First-principles data

[SevenNet-l3i5 (machine-learned potential)] PdSe (palladium(II) selenide) in Fm-3m: energy relative to the P42/m structure = 109.5 meV/atom